First-principles data

HSE gives a neutral S vacancy (next to 3 In) in a sheet of indium gallium sulfide InGaS2 (36-atom host supercell) (remark: doubtful) a CBM depth below vacuum of 4.27 eV.
r²SCAN gives a neutral Te antisite on the Ge site in a sheet of GeSb2Te4 (28-atom host supercell) (remark: doubtful) a CBM depth below vacuum of 4.05 eV.
RPBE predicts that the InAlPSb(11-20) surface (R3m, rhombohedral) (10.5 Å thin film) has a CBM depth below vacuum of 4.08 eV.
GGA-PBEsol gives a thin (110)-oriented layer of indium arsenide InAs (about 11 Å thick, with phosphorus in place of the outermost arsenic) a CBM depth below vacuum of 4.37 eV.
r²SCAN predicts that the (010) face of zuktamrurite (FeP2) (11.3 Å thin film) (remark: doubtful) has a CBM depth below vacuum of 5.13 eV.
HSE06@PBE predicts that a 2D sheet of lead bromide PbBr2 (Cmce, orthorhombic) (1 monolayer) has a CBM depth below vacuum of 3.95 eV.
HSE03 gives a neutral S antisite on the Se site in a sheet of HfSSe (biaxial strain ε_∥ = +2.4%, cell size 36 atoms) (remark: doubtful) a CBM depth below vacuum of 4.82 eV.
r²SCAN predicts that the (001) face of cadmium oxide CdO (Fm-3m, cubic) (9.4 Å thin film) has a CBM depth below vacuum of 4.69 eV.
GGA-PBE gives the (001) face of tin fluoride SnF2 (P41212, tetragonal) (15.0 Å thin film) a CBM depth below vacuum of 2.74 eV.
PBE+D3(BJ) gives a 2D sheet of Janus SnSSe (4L) (remark: doubtful) a CBM depth below vacuum of 5.04 eV.
GGA-PBE predicts that the 2H-SiC(10-10) surface (slab thickness 8.0 Å, H-passivated) has a CBM depth below vacuum of 1.99 eV.
PBEsol+D3(BJ) predicts that the (001) surface of GeSiO4 (P21/c) (4.7 Å film) has a CBM depth below vacuum of 3.94 eV.